Calculated properties

fluorinated alpha-Al2O3(0001), 10.2 F/nm², reaction Al(SCH3)* + F* + CH3SH(g) → Al(SCH3)2* + HF(g) at a top Al atom (originally bonded to 3 F and 3 O), restructured surface, 1.37 nm² supercell; rev-vdW-DF2//r2SCAN+rVV10 (remark: not checked against measurements; the surface has many rebuilt forms, and lower ones may exist); reaction energy of ligand uptake: 0.53 eV
fluorinated rutile SnO2(110) surface with F coverage of 9.3 nm⁻², reaction Sn(OiPr)* + F* + iPrOH(g) → Sn(OiPr)2* + HF(g) at a top Sn atom (originally bonded to 5 O and 1 F), A = 1.29 nm² per surface cell; r2SCAN+rVV10 (remark: not checked against measurements; a state may be metastable; sensitive to the slab's thickness); reaction energy of ligand uptake: 2.26 eV
GaF3(01-12) with a single extra GaF3 formula unit, reaction Ga* + F* + SiBr4(g) → GaBr* + SiFBr3(g) at the added Ga atom (originally bonded to 6 F), A = 2.01 nm² per surface cell; HSE06-D3(BJ)//r2SCAN+rVV10 (remark: not checked against measurements); reaction energy of ligand uptake: -0.97 eV
6-fold site of α-AlF3(01-12), reaction Al(SCH3)* + F* + CH3SH(g) → Al(SCH3)2* + HF(g) at a top Al atom (originally bonded to 6 F), A = 1.92 nm² per surface cell; r2SCAN+rVV10 (remark: not checked against measurements); reaction energy of ligand uptake: 0.72 eV
CoCl2(10-14) with a single extra CoCl2 formula unit, reaction Co(THF)* + THF(g) → Co(THF)2* at the added Co atom (originally bonded to 4 Cl), A = 1.49 nm² per surface cell; HSE06-D3(BJ)//r2SCAN+rVV10 (remark: not checked against measurements); reaction energy of ligand uptake: -0.85 eV
ZnF2(101), reaction Zn(acac)* + F* + Hacac(g) → Zn(acac)2* + HF(g) at a top Zn atom (originally bonded to 5 F), 1.32 nm² cell; ωB97M-V//r2SCAN+rVV10 (remark: not checked against measurements; a state may be metastable); reaction energy of ligand uptake: -0.29 eV
SnF4(001), reaction SnI* + F* + SiI4(g) → SnI2* + SiFI3(g) at a top Sn atom (originally bonded to 6 F), 1.65 nm² cell; ωB97M-V//r2SCAN+rVV10 (remark: not checked against measurements; a state may be metastable); reaction energy of ligand uptake: 0.22 eV
bare (110) surface of rutile TiO2, reaction Ti* + CH3SH(g) → Ti(SCH3)* + H* (on O) at a top Ti atom (originally bonded to 5 O), A = 1.15 nm² per surface cell; RPBE//r2SCAN+rVV10 (remark: not checked against measurements; sensitive to the slab's thickness); reaction energy of ligand uptake: -0.16 eV
amorphous ZrF4 model, reaction Zr(OCH3)* + F* + CH3OH(g) → Zr(OCH3)2* + HF(g) at a top Zr atom (originally bonded to 6 F), A = 1.39 nm² per surface cell; r2SCAN+rVV10 (remark: not checked against measurements; one site of one small amorphous model); reaction energy of ligand uptake: 0.22 eV
amorphous HfF4 model, reaction Hf(Me2amd)* + F* + H(Me2amd)(g) → Hf(Me2amd)2* + HF(g) (Me2amd = N,N'-dimethylacetamidinate) at a top Hf atom (originally bonded to 6 F), A = 1.39 nm² per surface cell; ωB97M-V//r2SCAN+rVV10 (remark: not checked against measurements; a state may be metastable; one site of one small amorphous model); reaction energy of ligand uptake: 0.55 eV
(0001) surface of GaN with an Cl : top-Ga ratio of 3 : 4, reaction Ga* + Cl* + CH3COOH(g) → Ga(CH3COO)* + HCl(g) at a top Ga atom (originally bonded to 3 N and 2 Cl), A = 1.05 nm² per surface cell; ωB97M-V//r2SCAN+rVV10 (remark: not checked against measurements; the polar slab has an unscreened field); reaction energy of ligand uptake: -0.94 eV
fluorinated (111)-oriented slab of bixbyite Y2O3 with 3.1 × 10¹⁴ fluorine atoms per cm², reaction YH* + F* + SiH4(g) → YH2* + SiH3F(g) at a top Y atom (originally bonded to 3 O and 3 F), A = 1.94 nm² per surface cell; HSE06-D3(BJ)//r2SCAN+rVV10 (remark: not checked against measurements); reaction energy of ligand uptake: 1.24 eV
fluorine-terminated m-HfO2(-111) with a F surface density of 18.3 nm⁻², reaction Hf(OCH3)2* + F* + CH3OH(g) → Hf(OCH3)3* + HF(g) at a top Hf atom (originally bonded to 6 F; already out on the surface, 6.3 Å from its lattice site), restructured surface, 1.31 nm² supercell; ωB97M-V//r2SCAN+rVV10 (remark: not checked against measurements; includes a rearrangement of the surface; the surface has many rebuilt forms, and lower ones may exist; the surface is metastable, as it has a lower form); reaction energy of ligand uptake: 0.17 eV
α-PdCl2(110), reaction Pd(PMe3)* + PMe3(g) → Pd(PMe3)2* at a top Pd atom (originally bonded to 4 Cl), 1.55 nm² cell; r2SCAN+rVV10 (remark: not checked against measurements; a state may be metastable); reaction energy of ligand uptake: -1.66 eV
five-coordinate site of ScF3(100), reaction Sc(C2H5)* + F* + C2H6(g) → Sc(C2H5)2* + HF(g) at a top Sc atom (originally bonded to 5 F), A = 1.62 nm² per surface cell; ωB97M-V//r2SCAN+rVV10 (remark: not checked against measurements; includes a rearrangement of the surface); reaction energy of ligand uptake: 2.51 eV
LaF3 (0001) surface, reaction La(CH3CN)* + CH3CN(g) → La(CH3CN)2* at a top La atom (originally bonded to 9 F), A = 1.33 nm² per surface cell; r2SCAN+rVV10 (remark: not checked against measurements; a state may be metastable); reaction energy of ligand uptake: -0.09 eV